First-principles data

LaIrPb2 (Cmcm); DFT-r2SCAN; formation energy from the elements -0.43 eV per atom
Sr2NiWO6 (I4/m), uniaxial ε_[001] = +2%, ε⊥ = 0; mBJ (remark: doubtful); conduction-band effective mass 1.97 m0
YCuGa (C2/m), in the YAgGa lattice; AM05; electronic density of states near the Fermi level (within about 0.2 eV) 0.556 states/eV per atom
KLaZrTiO6 (F-43m); DFT-r2SCAN; lattice parameter a 8.033 Å; theoretical density 5.293 g cm⁻³; average nearest-neighbour interatomic distance 2.139 Å
Mo3Co3Pt2 (Pmm2); DFT (LDA); magnetization M 0.50 μB/atom
ordered CdAl0.5In1.5Se4 (R-3m); DFT-r2SCAN; mh* (harmonic average over directions) 0.920 m0
Ca4SbS2Cl (I4/mmm); PET-OMAD-S (machine-learned potential); shear modulus (VRH average) 28.35 GPa; Hill-averaged Young's modulus 68.80 GPa; elastic stiffness c11 102.0 GPa; elastic stiffness c12 11.74 GPa; elastic stiffness c13 11.19 GPa; elastic stiffness c33 88.73 GPa
WMoIrCu (Pmm2), under an applied pressure of 10 GPa; DFT-r2SCAN; electronic density of states near the Fermi level (within about 0.2 eV) 0.616 states/eV per atom; mean Fermi speed 4.419 10⁵ m/s